InAl4P3As2 (Imm2) | PET-MAD-S 1.6 (machine-learned potential) | heat of formation -0.6 eV atom⁻¹
Rb2NiBr4Cl2 (I4/mmm) | PBEsol | heat of formation -1.1 eV atom⁻¹
HfTiCu (P4/mmm, tetragonal) | LDA (remark: doubtful: it includes the strain energy of another functional's geometry) | heat of formation -0.1 eV atom⁻¹
Ir8Cu2Al5Ga (Amm2, orthorhombic) | PBEsol | heat of formation -0.6 eV atom⁻¹
Hf8Ni4AsP3 (Cm, monoclinic) | HSE06 | heat of formation -1.0 eV atom⁻¹
Ti3Ir2CoInGaAl (Pm, monoclinic) | MACE-MPA-0 (machine-learned potential) | heat of formation -0.6 eV atom⁻¹
AuAg6Zn2 (C2/m, monoclinic) | vdW-DF2 (remark: doubtful: it includes the strain energy of another functional's geometry) | heat of formation 0.1 eV atom⁻¹
Pb4S2TeSe, atomically thin sheet | SevenNet-l3i5 (machine-learned potential) | heat of formation -0.4 eV atom⁻¹
Pb4Cd2Se5Te (P-3m1) | r²SCAN | heat of formation -0.6 eV atom⁻¹
Nb2WMo (Fm-3m, cubic) | r²SCAN | heat of formation -0.1 eV atom⁻¹
Th2NBiO (I-4m2, tetragonal) | MACE-MPA-0 (machine-learned potential) | heat of formation -2.2 eV atom⁻¹
MgHg4SeTe4 (Imm2, orthorhombic) | r²SCAN | heat of formation -0.4 eV atom⁻¹
MgPd5Al4 (P4/mmm, tetragonal) | r²SCAN+D3(BJ) | heat of formation -0.9 eV atom⁻¹
BiNbO4 (P-1) | LDA (remark: doubtful: it includes the strain energy of another functional's geometry) | heat of formation -2.5 eV atom⁻¹
Sc5AgS8 (F-43m) | HSE06 | heat of formation -1.9 eV atom⁻¹
In4Al4As5Sb3 (Cm, monoclinic) | PBEsol | heat of formation -0.2 eV atom⁻¹
Pt5Al (P-62m, hexagonal) | HSE06 (remark: doubtful: it includes the strain energy of another functional's geometry) | heat of formation -0.5 eV atom⁻¹
Sr4PdAu3Zn4 (Pm, monoclinic) | r²SCAN | heat of formation -0.6 eV atom⁻¹
Ag2Al2S2TeSe (P1) | r²SCAN | heat of formation -0.7 eV atom⁻¹
Ti2V2AlN3 (P6_3/mmc, hexagonal) | PBEsol | heat of formation -1.4 eV atom⁻¹
Mg2ZnCdSSe3 (Cm, monoclinic) | WC (remark: doubtful: it includes the strain energy of another functional's geometry) | heat of formation -1.0 eV atom⁻¹
Mg2NiGa3 (Cmcm, orthorhombic) | HSE06 (remark: doubtful: it includes the strain energy of another functional's geometry) | heat of formation -0.3 eV atom⁻¹
W2Au10Zn3Pd (Amm2) | r²SCAN | heat of formation 0.2 eV atom⁻¹
CaGe2O5 (Pbam, orthorhombic) | LDA (remark: doubtful: it includes the strain energy of another functional's geometry) | heat of formation -2.5 eV atom⁻¹